{"compound": "tetragonal Sc₂CuGa₂", "space_group": "P4/mbm", "method": "hybrid DFT (HSE06)", "calculated band gap [eV]": 0.00}
{"compound": "orthorhombic CoCuInBi (010) surface", "space_group": "Pmc2₁", "system": "11.0 Å slab", "method": "vdW-DF2", "calculated band gap [eV]": 0.00}
{"compound": "rhombohedral Ge₂SiN₄", "space_group": "R3m", "method": "DFT (PBEsol)", "calculated band gap [eV]": 1.90}
{"compound": "tetragonal MgIrGe (100) surface", "space_group": "P4/nmm", "system": "8.2 Å slab", "method": "DFT (r2SCAN)", "calculated band gap [eV]": 0.00}
{"compound": "HfVO₄", "system": "(001) slab, ~10 Å thick ({110} of the parent tetragonal lattice), outermost O replaced by S", "method": "hybrid DFT (HSE06)", "calculated band gap [eV]": 0.00}
{"compound": "tetragonal SrPd₂ZnAl (100) surface", "space_group": "I4̄m2", "system": "8.3 Å slab", "method": "rev-vdW-DF2", "calculated band gap [eV]": 0.00}
{"compound": "orthorhombic GeSiCSn (010) surface", "space_group": "Pmm2", "system": "9.4 Å slab", "method": "DFT (r2SCAN)", "calculated band gap [eV]": 0.00}
{"compound": "orthorhombic GaAl₂As₃ (100) surface", "space_group": "Pmn2₁", "system": "12.1 Å slab", "method": "hybrid DFT (HSE06)", "calculated band gap [eV]": 1.64}
{"compound": "Cs₂KI₃", "system": "(112̄0) slab, parent-cubic {110} orientation, thickness of about 10 Å, with replacement of the outermost cesium by sodium", "method": "DFT (r2SCAN)", "calculated band gap [eV]": 3.57}
{"compound": "tetragonal Ni₄Cu₃ (100) surface", "space_group": "I4/mmm", "system": "3.7 Å slab", "method": "HSE12s", "calculated band gap [eV]": 0.00}
{"compound": "cubic CrPd₃", "space_group": "Pm3̄m", "method": "hybrid DFT (HSE06)", "calculated band gap [eV]": 0.00}
{"compound": "Cr4AlTe8", "space_group": "F-43m", "system": "(001) surface, 5.5 Å film", "method": "hybrid DFT (HSE06)", "calculated band gap [eV]": 0.00}
{"compound": "trigonal Fe₇Co₂ (101̄0) surface", "space_group": "P3̄m1", "system": "6.9 Å slab", "method": "HSE03", "calculated band gap [eV]": 0.00}
{"compound": "CaAu₂In₂", "system": "(100) slab, thickness ≈ 9 Å, indices referred to the ordered cell, Sn substituted for the outermost In", "method": "HSE12", "calculated band gap [eV]": 0.00}
{"compound": "tetragonal CrGeO₄", "space_group": "I4₁md", "method": "HSE03", "remark": "doubtful", "calculated band gap [eV]": 0.87}
{"compound": "rhombohedral Mn₃Ga₄ (0001) surface", "space_group": "R3̄m", "system": "19.5 Å slab", "method": "HISS", "calculated band gap [eV]": 0.00}
{"compound": "monoclinic Ba₄AuPSeS", "space_group": "Pm", "method": "DFT (r2SCAN)", "calculated band gap [eV]": 0.51}
{"compound": "CrIr2", "space_group": "P-62m", "system": "(10-10) surface, 6.2 Å film", "method": "TM", "calculated band gap [eV]": 0.00}
{"compound": "ScPt₂In", "system": "(110) slab, around 7 angstroms thick, outermost indium swapped out for cadmium", "method": "DFT (r2SCAN)", "calculated band gap [eV]": 0.00}
{"compound": "rhombohedral MgZn₄S₃Te₂ (112̄0) surface", "space_group": "R3m", "system": "8.0 Å slab", "method": "hybrid DFT (HSE06)", "calculated band gap [eV]": 2.95}
{"compound": "LaZnGe", "space_group": "Cmcm", "method": "r2SCAN+SOC", "calculated band gap [eV]": 0.00}
{"compound": "orthorhombic SrCaZnAs₂ (100) surface", "space_group": "Cmc2₁", "system": "8.5 Å slab", "method": "DFT (r2SCAN)", "calculated band gap [eV]": 0.94}
{"compound": "triclinic Ni₂Nb₄S₈Te₃Se", "space_group": "P1", "method": "r2SCAN+D3(BJ)", "calculated band gap [eV]": 0.00}
{"compound": "tetragonal LaSc₅Zn₄", "space_group": "P4/mmm", "method": "hybrid DFT (HSE06)", "calculated band gap [eV]": 0.00}
{"compound": "orthorhombic Zr₃Fe (100) surface", "space_group": "Cmcm", "system": "6.5 Å slab", "method": "DFT (PBEsol)", "calculated band gap [eV]": 0.00}
{"compound": "orthorhombic TaMoRuCo₄Rh", "space_group": "Amm2", "method": "SOGGA", "calculated band gap [eV]": 0.00}
{"compound": "RuIrO4", "space_group": "Cmmm", "system": "(010) surface, 12.6 Å film", "method": "LDA (VWN)", "calculated band gap [eV]": 0.00}
{"compound": "tetragonal Sr₂CaBN₃", "space_group": "P4/mmm", "method": "GW (G₀W₀@r2SCAN)", "calculated band gap [eV]": 1.77}
{"compound": "LaNiCuSi₂", "system": "(100) slab, thickness: approx. 8 Å, indexing: ordered cell", "method": "hybrid DFT (HSE06)", "calculated band gap [eV]": 0.00}
{"compound": "orthorhombic Nb₆Mo₅Co", "space_group": "Immm", "method": "DFT (PBEsol)", "calculated band gap [eV]": 0.00}
{"compound": "trigonal CrMo₃C₂N₂", "space_group": "P3m1", "method": "HSE03", "calculated band gap [eV]": 0.00}
{"compound": "Ru3Rh3Co2", "space_group": "R-3m", "system": "(11-20) surface, 5.3 Å film", "method": "DFT (r2SCAN)", "remark": "doubtful", "calculated band gap [eV]": 0.00}